| Compound | System | Functional | Remark | Intrinsic-atomic-orbital (IAO) charge of N (ground state) [e] |
|---|---|---|---|---|
| a-HfO2 on a-In3GaZn2O8 | added N atom (bonded to 1 H at 1.02 Å, 1 Zn at 1.96 Å and 2 Hf at 2.12 to 2.19 Å; at the interface) at an O vacancy with added NH (charge 0; 0.1 Å into the amorphous In3GaZn2O8 from the interface) in a stack | HSE06 hybrid DFT | one small model of the interface; a lower structure may be missing | -1.10 |